Task: estimate the HSE06 on r²SCAN geometries result for an extra Ru atom in amorphous ZrO2 (charge +2, Fermi level at mid-gap, mean over cells' lowest sites) (remark: not checked against measurements; a learned potential made the glass).
Answer: solution energy relative to a free ruthenium atom -4.55 eV

Q: What does RPBE on r²SCAN geometries give for the Cu_Ni defect in NiAl (Pm-3m, cubic) (chemical-potential range limited by precipitation of the pure elements or by vacancies forming spontaneously, without other compounds as competing phases) (remark: not checked against measurements)?
A: The dissolution energy of Cu from bulk Cu (Ni-rich) is 0.76 eV and the dissolution energy of Cu from bulk Cu (Al-rich) is -0.28 eV.

Q: What does PBE0-D3(BJ) on r²SCAN+rVV10 geometries give for one N2 molecule in non-crystalline Ta₂O₅ (energetically preferred site in one glass model, centered 2.55 Å from the nearest atom of the unperturbed network, closest approach N–Ta at 2.50 Å) (remark: not checked against measurements; a learned potential made the glass)?
A: The solution energy E_sol (gas-phase reference, negative = bound) is 0.22 eV.

Task: estimate the r2SCAN result for a single Zn impurity atom in low-density glassy SiO₂ (total cell charge 0, mean over cells of the lowest-energy site) (remark: not checked against measurements; the glass is a bond-switching model).
Answer: incorporation energy with respect to bulk Zn 1.36 eV and solution energy relative to a free zinc atom -0.12 eV

Task: estimate the HSE06 on r²SCAN geometries result for Bi interstitial in a-Si₃N₄ (total cell charge 0, mean over cells of the lowest-energy site) (remark: not checked against measurements; a learned potential made the glass; the guest binds to a flaw of the glass in some cells; charge or spin leaves the guest in some cells).
Answer: solution energy relative to a free bismuth atom 1.72 eV

Task: estimate the HSE06 on r²SCAN geometries result for Zn interstitial in a-AlN (defect charge +2, E_F at mid-gap, mean over cells (lowest-energy site in each)) (remark: not checked against measurements; a learned potential made the glass).
Answer: solution energy relative to a free zinc atom -0.07 eV

Task: estimate the r2SCAN result for Zn interstitial in a-CaMgSi₂O₆ (total cell charge 0, mean over cells of the lowest-energy site) (remark: not checked against measurements; a learned potential made the glass).
Answer: incorporation energy with respect to bulk Zn 1.88 eV and solution energy relative to a free zinc atom 0.40 eV

Task: estimate the optB86b-vdW on r²SCAN geometries result for the Ta_Ti defect in TiSi₂ (Fddd, orthorhombic) (remark: not checked against measurements).
Answer: defect formation energy of dissolved Ta, chemical potentials fixed by bulk Ta and bulk Ti 0.19 eV

Q: What does rev-vdW-DF2 on r²SCAN+rVV10 geometries give for one CH4 molecule in hydrogenated amorphous silicon carbonitride (a-SiCN:H, 21 at.% H, Si₄₆N₃₂C₂₆H₂₈ cell) (lowest-energy interstitial site of one cell, centre 2.16 Å from the nearest pristine host atom, shortest nonbonded contact H···H 1.79 Å) (remark: not checked against measurements; the glass is a bond-switching model; for the intact gas, which may also react with the glass)?
A: The solution energy E_sol (gas-phase reference, negative = bound) is 0.30 eV.

Task: estimate the r²SCAN+rVV10 on rescaled r²SCAN geometries result for N trapped at a vacancy in Hf (P63/mmc) (N next to 5 Hf, including the vacancy's formation, N taken from N2 gas) (remark: not checked against measurements; a site further from the vacancy may bind it more).
Answer: E_sol (no ZPE) -1.28 eV and solution energy E_sol with r²SCAN ZPE -1.27 eV

Q: What does PBE0-D3(BJ) on r²SCAN+rVV10 geometries give for one H2O molecule in non-crystalline Ga₂O₃ (energetically preferred site in one glass model, centered 2.3 Å from the nearest atom of the unperturbed network, closest approach H–O at 1.68 Å) (remark: not checked against measurements; a learned potential made the glass; for the intact gas, which may also react with the glass)?
A: The solution energy E_sol (gas-phase reference, negative = bound) is -0.73 eV.

Task: estimate the r²SCAN+rVV10 result for one triplet O2 molecule in non-crystalline Si₄O₅N₂ (lowest-energy interstitial site of one cell, centre 2.69 Å from the nearest pristine host atom, shortest nonbonded contact O···O 2.77 Å) (remark: not checked against measurements; a learned potential made the glass; the search can miss sites where the gas takes an electron or reacts).
Answer: solution energy E_sol (gas-phase reference, negative = bound) -0.22 eV and zero-point energy (ZPE) contribution to the energy of solution 0.04 eV

Task: estimate the rev-vdW-DF2 on r²SCAN+rVV10 geometries result for one H2 molecule in non-crystalline TiSi₂O₆ (energetically preferred site in one glass model, centered 3.13 Å from the nearest atom of the unperturbed network, closest approach H–O at 2.84 Å) (remark: not checked against measurements; a learned potential made the glass).
Answer: solution energy E_sol (gas-phase reference, negative = bound) -0.13 eV

Q: What does DD-PBE0 on r²SCAN geometries give for an interstitial Ru atom in amorphous hydrogenated silicon carbonitride, a-SiCN:H, containing 21 at.% H (defect charge -1, E_F at mid-gap, mean over cells (lowest-energy site in each)) (remark: not checked against measurements; the glass is a bond-switching model; the guest binds to a flaw of the glass in some cells; the glass settled further in some cells)?
A: The solution energy relative to a free ruthenium atom is -5.18 eV.

Task: estimate the PBEsol on r²SCAN geometries result for the Ru_W defect in WC (P-6m2, hexagonal) (chemical-potential range limited by precipitation of the pure elements or by vacancies forming spontaneously, without other compounds as competing phases) (remark: not checked against measurements).
Answer: dissolution energy of Ru from bulk Ru (W-rich) 1.18 eV and dissolution energy of Ru from bulk Ru (C-rich) 0.69 eV

Q: What does optB86b-vdW on r²SCAN geometries give for the Ag_Si defect in TaSi₂ (P6₂22, hexagonal) (chemical-potential range limited by precipitation of the pure elements or by vacancies forming spontaneously, without other compounds as competing phases) (remark: not checked against measurements)?
A: The dissolution energy of Ag from bulk Ag (Ta-rich) is 1.12 eV and the dissolution energy of Ag from bulk Ag (Si-rich) is 1.80 eV.

Task: estimate the rev-vdW-DF2 on r²SCAN+rVV10 geometries result for one Ar atom in non-crystalline Nb₂O₅ (energetically preferred site in one glass model, centered 2.61 Å from the nearest atom of the unperturbed network, closest approach Ar–O at 2.77 Å) (remark: not checked against measurements; a learned potential made the glass).
Answer: solution energy E_sol (gas-phase reference, negative = bound) 0.34 eV

Q: What does PBEsol on r²SCAN geometries give for Ru on Si's site in NiSi (Pnma) (rich limits set by the pure elements or spontaneous vacancies, ignoring other compounds) (remark: not checked against measurements)?
A: The dissolution energy of Ru from bulk Ru (Ni-rich) is 1.51 eV and the dissolution energy of Ru from bulk Ru (Si-rich) is 2.69 eV.

Task: estimate the r2SCAN result for Ga interstitial in a-Al₂O₃ (total cell charge 0, mean over cells of the lowest-energy site) (remark: not checked against measurements; a learned potential made the glass; charge or spin leaves the guest in some cells).
Answer: incorporation energy with respect to bulk Ga 2.49 eV and solution energy relative to a free gallium atom -0.35 eV

Task: estimate the DD-PBE0 on r²SCAN geometries result for an extra Ba atom in fluorosilicate glass (SiOF) with 7% F (charge +2, Fermi level at mid-gap, mean over cells' lowest sites) (remark: not checked against measurements; the glass is a bond-switching model).
Answer: solution energy relative to a free barium atom -5.84 eV

Q: What does r²SCAN+rVV10 on r²SCAN geometries give for an extra Ru atom in amorphous HfO2 (charge +3, Fermi level at mid-gap, mean over cells' lowest sites) (remark: not checked against measurements; a learned potential made the glass)?
A: The incorporation energy with respect to bulk Ru is 3.14 eV and the solution energy relative to a free ruthenium atom is -3.53 eV.

Q: What does r2SCAN give for the Fᵢ defect in W (Im-3m, cubic) (energetically preferred site, F with 4 neighboring W, referenced to F₂ gas) (remark: not checked against measurements)?
A: The E_sol (no ZPE) is 2.87 eV and the solution energy E_sol including zero-point energy is 2.94 eV.

Q: What does r²SCAN+rVV10 give for one Xe atom in trigonally bonded (sp²) a-BN (energetically preferred site in one glass model, centered 3.22 Å from the nearest atom of the unperturbed network, closest approach Xe–B at 3.23 Å) (remark: not checked against measurements; the glass is a bond-switching model)?
A: The solution energy E_sol (gas-phase reference, negative = bound) is -0.45 eV and the zero-point energy (ZPE) contribution to the energy of solution is 0.01 eV.

Q: What does r2SCAN give for Hg interstitial in a-Pd₇₈Cu₆Si₁₆ (seeded in the largest open-volume sites and relaxed, site-averaged) (remark: not checked against measurements; a learned potential made the glass)?
A: The incorporation energy with respect to bulk Hg is 0.38 eV and the E_sol at the saddle point of the easiest hop, referenced to bulk Hg is 1.09 eV.